Simulation summary

PET-OMAD-S (machine-learned potential) predicts that MgCdS2 in P3m1 ((10-10) in-plane biaxial strain of +1%) has an elastic strain energy of 1.099 meV/atom and an avg. in-plane stress (+ = tension) of 0.743 GPa.
r2SCAN predicts that Ga4TaNb3O16 in C2 (-1.2% uniaxial strain along [001]) has an elastic strain energy of 1.429 meV/atom and an axial stress under uniaxial loading (tensile positive) of -3.389 GPa.
PET-OMat-S (machine-learned potential) gives Cr3Si-type Nb3Pt (-3% biaxial strain parallel to (110), zero out-of-plane strain) an elastic strain energy of 47.77 meV/atom and an avg. in-plane stress (+ = tension) of -15.71 GPa.
MACE-MPA-0 (machine-learned potential) predicts that Mo6MnFeAl4C4 in Cm (+2.4% [010] uniaxial strain, lateral dimensions fixed) has an elastic strain energy of 6.079 meV/atom and an axial stress under uniaxial loading (tensile positive) of 6.306 GPa.
r2SCAN predicts that lanthanum zirconium oxide (La2Zr2O7) in Fd-3m ((001) in-plane biaxial strain of -1%) has an elastic strain energy of 2.752 meV/atom and an avg. in-plane stress (+ = tension) of -3.105 GPa.
MACE-MPA-0+D3(BJ) (machine-learned potential) gives MgCdSn4O6 in Pm ((001) in-plane biaxial strain of -2%) an elastic strain energy of 0.763 meV/atom and an avg. in-plane stress (+ = tension) of 0.012 GPa.
rev-vdW-DF2 gives Sn3Zr2SSe9 in P3m1 (+3% uniaxial strain along [11-20]) an elastic strain energy of 6.314 meV/atom and an axial stress under uniaxial loading (tensile positive) of 2.602 GPa.
PBEsol gives Mg2GaAl3O8 in R3m ((10-10) in-plane biaxial strain of -1.2%) an elastic strain energy of 3.471 meV/atom and an avg. in-plane stress (+ = tension) of -4.561 GPa.
CHGNet 0.3.0 (machine-learned potential) gives Ti2VTe4 in P-1 (+2.4% biaxial strain in the (001) plane) an elastic strain energy of 2.848 meV/atom and an avg. in-plane stress (+ = tension) of 0.760 GPa.
SevenNet-0 (machine-learned potential) gives K2CuAuCl6 in I4/mmm ((001) in-plane biaxial strain of +1.5%) an elastic strain energy of 0.746 meV/atom and an avg. in-plane stress (+ = tension) of 0.253 GPa.
SOGGA predicts that LaCdPS in R-3m (sheared by +3.6% between the [0001] and [1-100] axes) has an elastic strain energy of 3.097 meV/atom and a shearing stress (τ) of 1.168 GPa.
SevenNet-l3i5 (machine-learned potential) gives Ti2Ag in I4/mmm (+1.5% [100] uniaxial strain, lateral dimensions fixed) an elastic strain energy of 1.710 meV/atom and an axial stress under uniaxial loading (tensile positive) of 2.078 GPa.